Calculated properties

With r²SCAN, we obtain for trigonal Cd2MgP2 (P-3m1) a largest principal effective mass of holes of 0.98 m0, a VB1–VB2 splitting at the VBM of 0.16 eV, a smallest vertical gap to the next band up among states near the conduction band edge of 1.36 eV, a minimum splitting between the top two valence bands near the VBM of 0.00 eV, a splitting between the spin-up and spin-down conduction band minima of 0.00 eV and an absolute VBM offset between spin channels of 0.00 eV.
Calculations on trigonal V12Sr19O49 (P3) with r²SCAN yield a magnetic moment of 0.0 μB/atom.
Calculations on cubic PtSi2 (Fm-3m) with r2SCAN, from the optical spectrum yield a Drude plasma energy ħω_p of 5.09 eV.
Calculations on orthorhombic RuBr2F (Immm) with r2SCAN+rVV10 (remark: the magnetic order is undecided) yield a magnetic moment of 0.2 μB/atom.